Calculated properties

* (100)-oriented trirutile WCr2O6 surface, 9.1 Å thick: AM05 (remark: not the ground state) ionization potential (IP) 5.30 eV
* BiRuPb2O6, (001) film, film thickness ~8 Å, plane indexed on the ordered lattice, Ba replacing the outermost Pb atoms: PBEsol ionization potential (IP) 2.43 eV